DFT results

We ran HSE06 on neutral antisite Si on the Br sublattice in a sheet of Ac2SiBr2 (35 atoms per supercell) (remark: doubtful) and found that its VBM depth below vacuum is 3.93 eV.
When the (001) surface of orthorhombic Lu2ZrO5 (Cmcm) (10.7 Å thick layer) is calculated with HISS+SOC, the VBM depth below vacuum is 6.10 eV.
We ran HSE06 on the (11-20) surface of rhombohedral Cs4KH5 (R-3m) (8.6 Å thick layer) and found that its VBM depth below vacuum is 3.63 eV.
We ran HSEsol on the (100) surface of monoclinic K2CdSbH (P21/m) (21.2 Å thick layer) and found that its VBM depth below vacuum is 2.23 eV.
We ran r2SCAN+D3(BJ) on a 2D slab of 4H-CdBr2 (2-layer) and found that its VBM depth below vacuum is 7.58 eV.
When the (010) surface of monoclinic MgHg2SeTe2 (Cm) (6.8 Å thick layer) is calculated with HSE06, the VBM depth below vacuum is 5.78 eV.
We ran HISS+SOC on the (110) surface of tetragonal RhSbO4 (I41md) (11.6 Å thick layer) and found that its VBM depth below vacuum is 8.40 eV.
We ran r2SCAN on the (11-20) surface of hexagonal SrHgPb (P63mc) (5.0 Å thick layer) and found that its VBM depth below vacuum is 3.40 eV.
When the (110) surface of monoclinic SrBiO2Br (P21/m) (10.8 Å thick layer) is calculated with HSEsol, the VBM depth below vacuum is 6.70 eV.
When the (001) surface of orthorhombic YbBr2 (Pbcn) (10.8 Å thick layer) is calculated with TM (remark: 4f levels left out), the VBM depth below vacuum is 6.91 eV.
When a (110) film of BeGeN2 (about 7 Å thick (on the ordered crystal's own axes), with Ca for the outermost Be) is calculated with rVV10, the VBM depth below vacuum is 2.95 eV.
We ran r2SCAN on the (110) surface of UTi2O6 (C2/m) (10.3 Å film) and found that its VBM depth below vacuum is 4.56 eV.
When the (100) surface of tetragonal Ca2AsH (P4/nmm) (4.4 Å thick layer) is calculated with r2SCAN, the VBM depth below vacuum is 3.72 eV.
We ran HSEsol on the (100) surface of orthorhombic Bi2SSe2 (Pnma) (11.5 Å thick layer) and found that its VBM depth below vacuum is 5.84 eV.
When the (010) surface of Cu2ZnSiO4 (C2/m) (7.0 Å film) is calculated with SCAN+rVV10, the VBM depth below vacuum is 4.99 eV.
When a sheet of SbSe2 (C2/m) (1 layer) is calculated with TASK, the VBM depth below vacuum is 5.21 eV.
When neutral antisite Mg on the Si sublattice in a sheet of MgSnSi2O6 (30 atoms per supercell) is calculated with revTPSS (remark: doubtful), the VBM depth below vacuum is 4.11 eV.
When the (001) surface of scheelite LiYF4 (5.3 Å thick layer) is calculated with r2SCAN, the VBM depth below vacuum is 9.19 eV.
When a sheet of Hf3S2Se2Te2 (C2) (2 layers) is calculated with LDA, the VBM depth below vacuum is 5.48 eV.
We ran PBEsol+D3(BJ) on a sheet of TeP2O6F2 (P-3) (1 layer) and found that its VBM depth below vacuum is 7.36 eV.
We ran PBEsol on a 2D slab of Pt3TeS4Se (remark: doubtful) and found that its VBM depth below vacuum is 5.45 eV.
We ran PBEsol+D3 on a 2D slab of rhombohedral Bi2Se2Te (R3m) (1-layer-thick film) (remark: doubtful) and found that its VBM depth below vacuum is 5.44 eV.
In the lab, AlAs (F-43m) shows an ionisation energy of 6 eV. We ran PBE0@PBE on the (110) surface of AlAs (12.1 Å thick layer) and found that its VBM depth below vacuum is 6.10 eV.
We ran rev-vdW-DF2 on a 2D slab of rhombohedral YInSe3 (R3m) (1-layer-thick film) (remark: doubtful) and found that its VBM depth below vacuum is 5.07 eV.